Compound; Space group; Functional; Remark; Energy of mixing from SrLiCuO2 and SrLiAgO2 in the P-4m2 structure [meV/atom]
AgCuLi2O4Sr2; #5; vdW-DF3-opt1; doubtful: it includes the strain energy of another functional's geometry; -14.58